Calculated properties

Q: What does r²SCAN give for Cu3PSe2S2 in Pmn2_1, No. 31?
A: The ratio of bulk to shear moduli (K/G) is 2.30, the longitudinal speed of sound is 5.03 km/s, the transverse elastic wave velocity v_t is 2.64 km/s, the average sound velocity is 2.95 km/s, the Debye temperature θ_D is 331 K and the amorphous limit of the lattice thermal conductivity is 0.81 W/mK.

Q: What does r2SCAN shifted to the HSE06 gap give for Dy2NdK3O6 in C2/m, No. 12?
A: The n(589 nm, E ⊥ ab) is 1.79, the n (E ∥ a, λ = 589 nm) is 1.87 and the refractive index for 589 nm light polarised parallel to the b-axis is 1.88.

Q: What does r2SCAN+rVV10 give for Cs2In3Cl5 in C2/m?
A: The valence-band separation E_v1 − E_v2 is 0.40 eV.

Task: estimate the r²SCAN result for RhFeTi2 in P4/mmm, No. 123.
Answer: reflectance dip wavelength 460 nm and reflectivity at the dip 48 %

Q: What does r²SCAN give for AlAuLa in Imm2, No. 44?
A: The second-order elastic constant C44 is 35.1 GPa, the second-order elastic constant C55 is 46.0 GPa and the second-order elastic constant C66 is 27.4 GPa.

Q: What does r²SCAN give for beta1-divanadium hydride?
A: The V 3d electron count per atom (filled states) is 4.0, the V 3d-band center vs. E_F (occupied states) is -1.50 eV, the H 1s electron count per atom (filled states) is 1.2 and the H 1s-band center vs. E_F (occupied states) is -7.18 eV.

Q: What does r²SCAN give for Sr2MgB2O6 in R-3m, No. 166?
A: The valence-band hole effective mass within the ab plane is 0.91 mₑ and the effective hole mass along the crystallographic c axis is 5.6 mₑ.

Task: estimate the HSE06 result for GdCBr in C2/m, No. 12.
Answer: calculated VBM–CBM gap 0.00 eV

Q: What does r²SCAN give for LaSc2Ir9 in R-3m?
A: The product of resistivity and electron mean free path along the least favourable axis is 13.2 ×10⁻¹⁶ Ω m².

Q: What does r²SCAN give for Sc2H in Pna2_1, No. 33?
A: The magnetic moment per atom is 0.10 μB per atom.

Q: What does r²SCAN give for FeMn2Ti3 in P4/mmm, No. 123?
A: The product of resistivity and electron mean free path along the least favourable axis is 13.8 ×10⁻¹⁶ Ω m² and the charge-current spin polarization P_j is -42 %.

Q: What does r²SCAN give for Pd2Zr in I4/mmm, No. 139?
A: The product of resistivity and electron mean free path along the least favourable axis is 21.8 ×10⁻¹⁶ Ω m².

Task: estimate the r²SCAN result for Sn3Rh4Sc in I4/mmm, No. 139.
Answer: mean atomic volume 16.6 Å³ per atom

Q: What does r²SCAN give for Ru3Mn8W in P3m1, No. 156?
A: The unscreened plasma frequency is 1.46 eV, the RMS Fermi velocity is 1.15 ×10⁵ m/s, the ρ·λ is 29.9 ×10⁻¹⁶ Ω m², the minimum unscreened plasma frequency is 1.04 eV, the Drude plasma energy (maximum over directions) is 1.63 eV and the ρλ product along the best axis is 24.5 ×10⁻¹⁶ Ω m².

Task: estimate the r²SCAN result for NbNiAs2 in Pnma.
Answer: mean interband ε″ (800–2500 nm) 37

Q: What does r²SCAN give for YNa2Cs3F9 in P-3m1, No. 164?
A: The magnetic moment per atom is 0.07 μB per atom.